First-principles data

## 3R-GaSe, two-dimensional crystal, 1-layer slab
rVV10 results
enthalpy of formation: -0.50 eV/atom

## Co-Pt-Ni compound CoPt₂Ni (Pmmm)
DFT (PBE) results
lowest optical-branch frequency at the BZ center (negative for an imaginary mode): 80.69 1/cm

## zirconium cadmium tin carbide Zr₄CdSnC₂ (P-6m2), Pb dopant on a Sn site, substituted fraction x = 1/4
DFT-LDA results
substitution energy E_sub: 0.46 eV

## potassium titanium fluoride K₂TiF₆ (P-3m1), (10-10) surface plane, 14.8 Å thin film
r2SCAN+D3(BJ)-ATM results
calculated direct gap Eg,dir: 5.446 eV